DFT results

| Crystal | System | Functional | Remark | Lower-bound estimate of the decadic logarithm of the uptake-rate ratio of Cu(111) to hydroxylated Si3N4 at 150 °C | Lower-bound estimate of the decadic logarithm of the uptake-rate ratio of Cu(111) to hydroxylated Si3N4 at 250 °C | Lower-bound estimate of the decadic logarithm of the uptake-rate ratio of Cu(111) to hydroxylated Si3N4 at 350 °C | Upper-bound log₁₀ uptake-rate ratio, Cu(111)/hydroxylated Si3N4, at 150 °C | Upper-bound log₁₀ uptake-rate ratio, Cu(111)/hydroxylated Si3N4, at 250 °C | Upper-bound log₁₀ uptake-rate ratio, Cu(111)/hydroxylated Si3N4, at 350 °C |
|---|---|---|---|---|---|---|---|---|---|
| bare Cu(111) vs. β-Si3N4(0001) (6.0 nm⁻² OH, 6.0 nm⁻² NH) | initial uptake of HfCl4 with no inhibitor, precursor at 10 Pa | transition-state theory on rev-vdW-DF2//r²SCAN+rVV10 (no better than guessing on published processes) | this method missed its lab check on sticking probabilities; first steps on ideal surfaces, not a film's selectivity; the limits are for a further step that takes 1 s or no time; the slab has a lower form; this approach missed its lab check on selectivity; uptake on hydroxylated Si3N4 may be too low | -8.8 | -1.8 | -3.3 | 9.2 | 8.4 | 7.7 |